DFT results

Formula; Functional; Remark; Result
amorphous La32Zr29Mg21Hf18 oxide; r2SCAN+rVV10; a learned potential made the glass; "mean Born charge (Hf) 4.78 e; mean Born charge (La) 4.16 e; mean Born charge (Mg) 2.07 e; mean Born charge (O) -2.48 e; mean Born charge (Zr) 4.86 e"
Hf0.9Lu0.1O0.78N0.78 glass; r2SCAN+rVV10; a learned potential made the glass; "mean Born charge (Hf) 4.89 e; mean Born charge (Lu) 3.81 e; mean Born charge (N) -3.36 e; mean Born charge (O) -2.76 e"
90.5In2O3-9.5ZnO glass (mol%); r2SCAN+rVV10; a learned potential made the glass; "mean Born charge (In) 3.24 e; mean Born charge (O) -2.16 e; mean Born charge (Zn) 2.19 e"
amorphous B36N27H21Si16 at 2.786 g/cm³; r2SCAN+rVV10; "a learned potential made the glass; the glass is under strong stress"; "mean Born charge (B) 0.84 e; mean Born charge (H) -0.21 e; mean Born charge (N) -2.60 e; mean Born charge (Si) 2.83 e"
53SiO2-47CaO glass (mol%); r2SCAN+rVV10; a learned potential made the glass; "mean Born charge (Ca) 2.34 e; mean Born charge (O) -1.77 e; mean Born charge (Si) 3.02 e"
Ge13P10S40Te37 glass; r2SCAN+rVV10; "a learned potential made the glass; the alloy has partly unmixed"; "mean Born charge (Ge) 2.72 e; mean Born charge (P) 1.67 e; mean Born charge (S) -1.50 e; mean Born charge (Te) 0.21 e"
53.8SnO2-18.6Ga2O3-9.6In2O3-17.9ZnO glass (mol%); r2SCAN+rVV10; a learned potential made the glass; "mean Born charge (Ga) 3.04 e; mean Born charge (In) 3.36 e; mean Born charge (O) -2.07 e; mean Born charge (Sn) 4.05 e; mean Born charge (Zn) 2.18 e"
Si0.71B0.21Ca0.08O1.32N0.33 glass; r2SCAN+rVV10; a learned potential made the glass; "mean Born charge (B) 2.10 e; mean Born charge (Ca) 2.37 e; mean Born charge (N) -1.98 e; mean Born charge (O) -1.69 e; mean Born charge (Si) 3.18 e"
amorphous Hf66Ba18Al16 oxide; r2SCAN+rVV10; a learned potential made the glass; "mean Born charge (Al) 2.85 e; mean Born charge (Ba) 2.81 e; mean Born charge (Hf) 4.68 e; mean Born charge (O) -2.33 e"
amorphous Zr56Ba44 oxide; r2SCAN+rVV10; a learned potential made the glass; "mean Born charge (Ba) 2.75 e; mean Born charge (O) -2.44 e; mean Born charge (Zr) 4.62 e"
30.7Al2O3-27.5SiO2-24.8HfO2-17TiO2 glass (mol%); r2SCAN+rVV10; a learned potential made the glass; "mean Born charge (Al) 2.92 e; mean Born charge (Hf) 4.66 e; mean Born charge (O) -1.99 e; mean Born charge (Si) 3.38 e; mean Born charge (Ti) 4.23 e"
Ge23In17Se60 glass; r2SCAN+rVV10; a learned potential made the glass; "mean Born charge (Ge) 2.37 e; mean Born charge (In) 3.03 e; mean Born charge (Se) -1.77 e"
amorphous Si58Nb30Zr7Ti5 oxide; r2SCAN+rVV10; a learned potential made the glass; "mean Born charge (Nb) 5.08 e; mean Born charge (O) -1.96 e; mean Born charge (Si) 3.62 e; mean Born charge (Ti) 4.59 e; mean Born charge (Zr) 4.79 e"
amorphous Y39Hf31Al30 oxide; r2SCAN+rVV10; a learned potential made the glass; "mean Born charge (Al) 2.85 e; mean Born charge (Hf) 4.69 e; mean Born charge (O) -2.29 e; mean Born charge (Y) 3.76 e"
53.8Al2O3-33.8SiO2-12.3TiO2 glass (mol%); r2SCAN+rVV10; a learned potential made the glass; "mean Born charge (Al) 2.83 e; mean Born charge (O) -1.83 e; mean Born charge (Si) 3.26 e; mean Born charge (Ti) 3.86 e"
45.4ZnO-30.9SiO2-20.6WO3-3.1In2O3 glass (mol%); r2SCAN+rVV10; a learned potential made the glass; "mean Born charge (In) 3.51 e; mean Born charge (O) -1.80 e; mean Born charge (Si) 3.31 e; mean Born charge (W) 4.75 e; mean Born charge (Zn) 2.22 e"
78HfO2-22WO3 glass (mol%); r2SCAN+rVV10; a learned potential made the glass; "mean Born charge (Hf) 5.05 e; mean Born charge (O) -2.31 e; mean Born charge (W) 5.35 e"
amorphous Si85Al15 oxynitride with 50% N; r2SCAN+rVV10; a learned potential made the glass; "mean Born charge (Al) 2.83 e; mean Born charge (N) -2.23 e; mean Born charge (O) -1.91 e; mean Born charge (Si) 3.23 e"
Si0.77B0.23O1.302N0.389 glass; r2SCAN+rVV10; a learned potential made the glass; "mean Born charge (B) 2.14 e; mean Born charge (N) -1.96 e; mean Born charge (O) -1.68 e; mean Born charge (Si) 3.20 e"
60SiO2-40SrO glass (mol%); r2SCAN+rVV10; a learned potential made the glass; "mean Born charge (O) -1.75 e; mean Born charge (Si) 3.05 e; mean Born charge (Sr) 2.43 e"
47.1ZnO-17.6Ga2O3-35.3SnO2 glass (mol%); r2SCAN+rVV10; a learned potential made the glass; "mean Born charge (Ga) 2.96 e; mean Born charge (O) -2.02 e; mean Born charge (Sn) 3.95 e; mean Born charge (Zn) 2.17 e"
SiO1.333N0.444 glass; r2SCAN+rVV10; "a learned potential made the glass; the cells have voids"; "mean Born charge (N) -2.01 e; mean Born charge (O) -1.70 e; mean Born charge (Si) 3.15 e"
Sb27As17Te50Se6 glass; r2SCAN+rVV10; a learned potential made the glass; "mean Born charge (As) 0.47 e; mean Born charge (Sb) 3.49 e; mean Born charge (Se) -2.60 e; mean Born charge (Te) -1.71 e"
91.3SiO2-5.4Al2O3-3.3P2O5 glass (mol%); r2SCAN+rVV10; "a learned potential made the glass; the cells have voids"; "mean Born charge (Al) 2.64 e; mean Born charge (O) -1.58 e; mean Born charge (P) 3.47 e; mean Born charge (Si) 3.17 e"